Calculated properties

Task: estimate the r2SCAN+rVV10 result for glassy germanium-antimony-sulfur (29 at.% Ge, 18 at.% Sb and 53 at.% S) (remark: a learned potential made the glass; its conductivities tend to be high).
Answer: κ_min (Cahill-Pohl, 300 K) 0.39 W/(m·K), high-temperature k_min from the Cahill model 0.40 W/(m·K), vL 2.96 km/s and shear wave velocity 1.65 km/s

Q: What does r2SCAN+rVV10 give for amorphous Zn53Sn30Si17 oxide (remark: a learned potential made the glass)?
A: The cv (harmonic, 500 K) is 0.550 kJ/(kg K) and the cv (harmonic, 600 K) is 0.570 kJ/(kg K).